Computed values

I-42m Cu2ZnGeSe4(103) on I-42d CuGaSe2(103), fit 2; r2SCAN+rVV10; work per unit area to separate the interface into two free surfaces 1.36 J/m²; shortest interfacial contact distance 2.36 angstrom; interface dipole Δ -0.515 eV
CsCl-type PrCd (110) deposited on cubic ZnSe (110); r2SCAN+rVV10 (remark: this method failed a lab check: work of separation); work per unit area to separate the interface into two free surfaces 1.62 J/m²